DFT results

Cr(BF4)F (C2/c, no. 15) by DFT (HSE06) -> HSE06 band gap before the G0W0 quasiparticle correction 4.16 eV
TiVO4 (P2/c, no. 13), start: HSE06 by spin-polarised G0W0 from HSE06 (with r2SCAN+U's spin-orbit coupling added) -> G0W0(HSE06) quasiparticle gap including SOC 1.75 eV, conduction band edge spin splitting (HSE06+G0W0 with SOC) 0.61 eV, onset of unoccupied d states measured from EC (G0W0+SOC, HSE06 starting point) 0.00 eV
Y3Ir4Ge13 (Pm-3n, no. 223) by r²SCAN -> crystal density 9.06 g/cm³, formation energy with respect to competing phases 56 meV atom⁻¹, E_coh per atom 5.07 eV/atom, N(EF) 0.34 per eV per atom
A15 V3Sb (Pm-3n, no. 223) by r²SCAN -> crystal density 7.73 g/cm³, formation energy with respect to competing phases -70 meV atom⁻¹, E_coh per atom 4.42 eV/atom, N(EF) 0.42 per eV per atom
C14 WBe2 by r²SCAN -> bulk modulus B0 228 GPa
SiAsSe (C2/m, no. 12) by r2SCAN+rVV10 -> G 17 GPa, Young modulus 41 GPa
LiCuIn2S4 (I-4) by r²SCAN -> average volume per atom 21.9 Å^3/atom
Ru2FeSi (Fm-3m, no. 225) by r²SCAN -> G 137 GPa, Young modulus 352 GPa